Computed values

compound; symmetry; case; method; remark; heat of formation [eV atom⁻¹]; experimental value
Mg₃Zn₃Te₂Se₄; Cm; -; revTPSS; doubtful: it includes the strain energy of another functional's geometry; -0.83; -
TiSeTe; R3m; -; MACE-MPA-0 (machine-learned potential); doubtful: it includes the strain energy of another functional's geometry; -0.84; -
Sr2HfTiO6; P4/mmm; -; BLYP; doubtful: it includes the strain energy of another functional's geometry; -3.46; -
BiSbSeTe2; C2/m; -; r²SCAN+D4; doubtful: it includes the strain energy of another functional's geometry; -0.26; -
In₂GaAlP₄; Amm2; -; DFT-PBE; -; -0.37; -
TaNbVC₂N; Pm; -; DFT-PBEsol; -; -0.44; -
SnGeO₄; P2₁2₁2; -; SevenNet-l3i5 (machine-learned potential); -; -1.55; -
IrRh₅; C2/m; -; r²SCAN+SOC; doubtful: it includes the strain energy of another functional's geometry; -0.01; -
FeRhSi; P6̄2m; -; rev-vdW-DF2; doubtful: it includes the strain energy of another functional's geometry; -0.42; -
VCrP₂Se₈; C2; 2D slab, 1 layer; SevenNet-l3i5 (machine-learned potential); doubtful: it includes the strain energy of another functional's geometry; -0.31; -
WMoSe₃Te; C2/m; -; r²SCAN+D3(BJ); -; -0.55; -
α-PbO; P4/nmm; 2D slab, 1 layer; DFT-r2SCAN; doubtful: it includes the strain energy of another functional's geometry; -1.25; -
Sc₃InN₄; C2/m; -; DFT-PBEsol; -; -1.50; -
InGa₃Al₂N₆; P3m1; -; DFT-PBEsol; doubtful: it includes the strain energy of another functional's geometry; -0.76; -
Ba5SrGaBiO2; Pmm2; -; DFT-r2SCAN; -; -1.53; -
Hf₅Zr₂N₇; R3̄m; -; vdW-DF-C09; doubtful: it includes the strain energy of another functional's geometry; -2.22; -
NbMo; Pm3̄m; -; PET-OMat-S (machine-learned potential); -; -0.09; -
La₄SeSO₁₂; C2; -; PBE+D3; doubtful: it includes the strain energy of another functional's geometry; -2.61; -
AuAlTe₂; P3m1; -; BLYP; doubtful: it includes the strain energy of another functional's geometry; -0.29; -
Sn₃SiGe₄; P4̄3m; -; DFT-PBE; -; 0.07; -
HfSiO₄; P6₃mc; -; DFT-PBE; -; -2.97; HfSiO4 (hafnon (zircon structure), I41/amd): formation enthalpy -2050.6 kJ/mol (298 K, drop solution calorimetry)
Na₄Se₅S; Cm; -; DFT (LDA); -; -0.65; -
Hf₂TiN₃; I4/mmm; -; PET-MAD-S 1.6 (machine-learned potential); -; -1.94; -
LaBi₂; Cmce; -; vdW-DF-cx; doubtful: it includes the strain energy of another functional's geometry; -0.73; -